{"compound": "1T-TaS2", "space_group": "P-3m1", "method": "HSE06+D3(BJ)", "density of states within about 0.2 eV of the Fermi energy [states/eV per atom]": 0.391, "Fermi-surface average of v_F [10⁵ m/s]": 6.604}
{"compound": "TaAl4", "space_group": "R-3m, No. 166", "method": "optB88-vdW", "density of states within about 0.2 eV of the Fermi energy [states/eV per atom]": 0.472}